Calculated properties

According to PBEsol on HSE06 geometries, Nb on Ga's site in zinc-blende GaP in F-43m (charge +1, spin 1/2, about D2d symmetry, nucleus: P with 4 Ga at 2.35 to 2.36 Å, 4.55 Å from the atom with the most spin, mean of 4 alike) (remark: the isotropic part lacks core polarization; in a test radical the isotropic part was over 25% off the all-electron value) has an isotropic component of the phosphorus-31 hyperfine tensor of -1.67 MHz and a ³¹P dipolar HFC A_dip (A∥ = A_iso + 2A_dip) of 1.32 MHz.